First-principles data

HISS predicts that a Si DB with three O nearest neighbours near the Si(110)/SiO2 interface (model #2) (3.5 Å into the amorphous SiO2 from interface 1, EF at the VBM of Si, vs. H2 molecules) (remark: one site in one model; not checked against measurements) has an E_f from the H-passivated site, q = 0 of 1.93 eV and an E_f from the H-passivated site, q = -1 of 4.31 eV. r2SCAN+rVV10 gives the reaction O-HfCl3* + H2O → O-HfCl2(OH)* + HCl (co-reactant's ligand exchange; following O-H* + HfCl4 → O-HfCl3* + HCl; the grafted Hf is bonded to two O and one OH of the surface) on hydroxylated monoclinic ZrO2(001), with 7.5 bridging OH per nm² (1.07 nm² cell) (remark: not checked against measurements) an E_ads before reaction (negative = bound) of -1.28 eV.